Q: What does r²SCAN give for Fe7Al (Fm-3m)?
A: The magnetization is 2.25 T and the P(EF) is -64 %.

Q: What does r²SCAN give for Y5Pt (C2/m)?
A: The magnetization is 0.067 T and the P(EF) is 25 %.

Task: estimate the r²SCAN+rVV10 result for Rb4Pu3HfSe8 (R-3m).
Answer: magnetization 0.38 T and P(EF) 100 %

Task: estimate the r²SCAN+U result for Mg2CdPuO6 (R3).
Answer: magnetization 0.19 T